Computed values

Crystal & Symmetry & Case & Method & Remark & Result \\
\hline
Al3Sc & Pm-3m & In on Sc's site & RPBE & not checked against measurements & relative formation energy of In (most stable site = 0) under extreme Al-rich conditions, at which a native defect forms at no energy cost 0.49 eV; relative formation energy of In (most stable site = 0) under extreme Sc-rich conditions, at which a native defect forms at no energy cost 3.46 eV; relative formation energy of In (most stable site = 0) at chemical potentials midway between the two limits 1.97 eV \\
Cu-Al compound CuAl₂ & I4/mcm & In substitutional on Al (In_Al) & r2SCAN & not checked against measurements & relative formation energy of In (most stable site = 0) under extreme Cu-rich conditions, at which a native defect forms at no energy cost 0.00 eV; relative formation energy of In (most stable site = 0) under extreme Al-rich conditions, at which a native defect forms at no energy cost 0.00 eV; relative formation energy of In (most stable site = 0) at chemical potentials midway between the two limits 0.00 eV \\
Ru-Al compound RuAl & Pm3̄m & In substitutional on Al (In_Al) & PBEsol & not checked against measurements & relative formation energy of In (most stable site = 0) under extreme Ru-rich conditions, at which a native defect forms at no energy cost 0.00 eV; relative formation energy of In (most stable site = 0) under extreme Al-rich conditions, at which a native defect forms at no energy cost 1.08 eV; relative formation energy of In (most stable site = 0) at chemical potentials midway between the two limits 0.00 eV \\